DFT results

When Mo$_{7}$Ag (C2/m) (ε$_{biax}$ = +2% in the (001) plane) is calculated with PET-OMat-S (machine-learned potential), the E(ε) − E(0) is 13.40 meV/atom and the mean in-plane stress (negative in compression) is 6.577 GPa.
We ran PET-MAD-S 1.6 (machine-learned potential) on IrNi$_{3}$Si$_{8}$ (R$\bar{3}$m) (ε$_{biax}$ = +2.4% in the (0001) plane) and found that its E(ε) − E(0) is 10.24 meV/atom and its mean in-plane stress (negative in compression) is 5.076 GPa.
We ran rigid-ion Morse (force field) on BaTiO3 (Amm2) (+1.5% uniaxial strain along [010]) (remark: doubtful) and found that its E(ε) − E(0) is 2.017 meV/atom and its uniaxial normal stress (compression negative) is 3.313 GPa.
When LaB$_{12}$Pb (P4/mmm) (ε$_{biax}$ = +2% in the (001) plane) is calculated with PET-MAD-S 1.6 (machine-learned potential), the E(ε) − E(0) is 10.03 meV/atom and the mean in-plane stress (negative in compression) is 7.557 GPa.
We ran PET-OMAD-S (machine-learned potential) on TiAlNb$_{5}$Ru$_{7}$ (Amm2) (uniaxial [010] strain of +2%) and found that its E(ε) − E(0) is 3.881 meV/atom and its uniaxial normal stress (compression negative) is 4.064 GPa.
We ran DFT (PBE) on sinoite (Si$_{2}$N$_{2}$O) (ε$_{biax}$ = -1.2% in the (001) plane) and found that its E(ε) − E(0) is 3.833 meV/atom and its mean in-plane stress (negative in compression) is -3.714 GPa.
When SrMnTiSe$_{4}$ (Imma) (ε$_{biax}$ = -3% in the (001) plane) is calculated with PET-OMat-S (machine-learned potential), the E(ε) − E(0) is 10.29 meV/atom and the mean in-plane stress (negative in compression) is -2.182 GPa.
When Si$_{7}$C (P3m1) (+1.6% uniaxial deformation along [11$\bar{2}$0], cell otherwise fixed) is calculated with PET-MAD-S 1.6 (machine-learned potential), the E(ε) − E(0) is 2.388 meV/atom and the uniaxial normal stress (compression negative) is 2.682 GPa.
When CdI2-type MgI2 (P-3m1) (-1.6% biaxial strain in the (0001) plane) is calculated with rVV10, the E(ε) − E(0) is 3.289 meV/atom and the mean in-plane stress (negative in compression) is -0.981 GPa.
When ZrO$_{2}$ (P4$_{2}$/nmc) ((001)-plane biaxial strain: -2.4%, cell clamped out of plane) is calculated with LAK, the E(ε) − E(0) is 26.75 meV/atom and the mean in-plane stress (negative in compression) is -15.46 GPa.
We ran DFT (PBE) on ZrTiPb2 (Pmma) (+3% uniaxial strain along [100], other dimensions held) (remark: doubtful) and found that its E(ε) − E(0) is 7.840 meV/atom and its uniaxial normal stress (compression negative) is 3.471 GPa.
When ScGe$_{2}$SbTe$_{5}$ (P3m1) (ε$_{biax}$ = -2% in the (0001) plane) is calculated with DFT-LDA, the E(ε) − E(0) is 6.802 meV/atom and the mean in-plane stress (negative in compression) is -2.008 GPa.
When ordered Sn$_{0.3}$Ge$_{0.4}$Si$_{0.3}$ (Cm) (ε$_{biax}$ = +0.8% in the (100) plane) is calculated with DFT (PBE), the E(ε) − E(0) is 1.198 meV/atom and the mean in-plane stress (negative in compression) is 0.973 GPa.
We ran DFT (PBE) on ordered Sc$_{0.8}$In$_{0.2}$N (I4/mmm) (ε$_{biax}$ = +1.5% in the (001) plane) and found that its E(ε) − E(0) is 5.809 meV/atom and its mean in-plane stress (negative in compression) is 5.226 GPa.
When ordered W$_{0.5}$Mo$_{0.5}$Se$_{1.75}$Te$_{0.25}$ (P3m1) (ε$_{biax}$ = -4.5% in the (0001) plane) is calculated with GFN1-xTB (tight binding), the E(ε) − E(0) is 46.99 meV/atom and the mean in-plane stress (negative in compression) is -9.609 GPa.
We ran MACE-MPA-0 (machine-learned potential) on TiCoPtAl (Pmmm) (ε$_{biax}$ = -2.4% in the (001) plane) and found that its E(ε) − E(0) is 13.93 meV/atom and its mean in-plane stress (negative in compression) is -7.081 GPa.
We ran DFT (PBEsol) on Pb$_{3}$Ge$_{3}$WO$_{12}$ (R3) (ε$_{biax}$ = -1% in the (0001) plane) and found that its E(ε) − E(0) is 0.649 meV/atom and its mean in-plane stress (negative in compression) is -0.461 GPa.
We ran PET-MAD-S 1.6+D3(BJ) (machine-learned potential) on TiSn$_{2}$S$_{4}$Se$_{2}$ (P3m1) ([1$\bar{1}$00]–[0001] shear strain: +6.75%) and found that its E(ε) − E(0) is 3.593 meV/atom and its τ$_{shear}$ is 0.795 GPa.
When ordered In$_{0.5}$Al$_{0.5}$P$_{0.5}$As$_{0.5}$ (P3m1) ((0001)-plane biaxial strain: -2.4%, cell clamped out of plane) is calculated with DFT (PBE), the E(ε) − E(0) is 14.41 meV/atom and the mean in-plane stress (negative in compression) is -4.050 GPa.
We ran rigid-ion Morse (force field) on CaNiSi2O6 (C2/c) (+2% uniaxial strain along [001]) and found that its E(ε) − E(0) is 2.461 meV/atom and its uniaxial normal stress (compression negative) is 3.550 GPa.
When Y$_{2}$Sc$_{3}$Al$_{2}$N$_{7}$ (R3m) ((0001)-plane biaxial strain: +1%, cell clamped out of plane) is calculated with DFT (PBEsol), the E(ε) − E(0) is 3.275 meV/atom and the mean in-plane stress (negative in compression) is 4.820 GPa.
When KCoNiIn$_{9}$ (P$\bar{6}$m2) (ε$_{biax}$ = -1.2% in the (10$\bar{1}$0) plane) is calculated with DFT (PBEsol), the E(ε) − E(0) is 2.416 meV/atom and the mean in-plane stress (negative in compression) is -1.171 GPa.
We ran r2SCAN meta-GGA on ScZnAlO$_{4}$ (R3m) (ε$_{biax}$ = +2% in the (0001) plane) and found that its E(ε) − E(0) is 7.977 meV/atom and its mean in-plane stress (negative in compression) is 5.791 GPa.
We ran MACE-MPA-0 (machine-learned potential) on La$_{3}$FeAl$_{2}$O$_{9}$ (P4/mmm) (ε$_{biax}$ = -1% in the (001) plane) and found that its E(ε) − E(0) is 2.521 meV/atom and its mean in-plane stress (negative in compression) is -3.583 GPa.
We ran MACE-MPA-0 (machine-learned potential) on ordered Zr$_{0.5}$Ti$_{0.5}$WSi$_{2}$ (Pm) ([010]–[001] shear strain: +1.5%) (remark: doubtful: it relaxed to a cell whose proportions differ from the given one's by over 8%) and found that its E(ε) − E(0) is 1.056 meV/atom and its τ$_{shear}$ is 1.503 GPa.
We ran PET-MAD-S 1.6 (machine-learned potential) on zinc-blende ZnSe (F-43m) (+3.6% biaxial strain in the (001) plane) and found that its E(ε) − E(0) is 14.16 meV/atom and its mean in-plane stress (negative in compression) is 2.670 GPa.
When ordered MnSe$_{0.5}$Te$_{0.5}$ (P$\bar{6}$m2) (uniaxial [0001] strain of -3.6%) is calculated with SevenNet-l3i5 (machine-learned potential), the E(ε) − E(0) is 1.717 meV/atom and the uniaxial normal stress (compression negative) is -0.755 GPa.
We ran DFT (PBEsol) on Au$_{6}$CdZrSe$_{6}$ (R3) (ε$_{biax}$ = +1.5% in the (0001) plane) and found that its E(ε) − E(0) is 0.711 meV/atom and its mean in-plane stress (negative in compression) is 0.385 GPa.
We ran GFN1-xTB (tight binding) on CoNi$_{2}$Si$_{6}$ (Immm) (uniaxial [010] strain of +2%) and found that its E(ε) − E(0) is 0.551 meV/atom and its uniaxial normal stress (compression negative) is 0.564 GPa.
We ran PBE+D3(BJ) on CdI2-type HfS$_{2}$ (ε$_{biax}$ = -0.5% in the (0001) plane) and found that its E(ε) − E(0) is 0.811 meV/atom and its mean in-plane stress (negative in compression) is -0.866 GPa.
When 2H-AlN (ε$_{biax}$ = -2% in the (0001) plane) is calculated with MEAM (force field), the E(ε) − E(0) is 9.852 meV/atom and the mean in-plane stress (negative in compression) is -7.780 GPa.
When HfGeZrTiO8 (I-4) (+2.4% biaxial strain in the (001) plane) is calculated with PET-MAD-S 1.6+D3(BJ) (machine-learned potential), the E(ε) − E(0) is 17.99 meV/atom and the mean in-plane stress (negative in compression) is 11.11 GPa.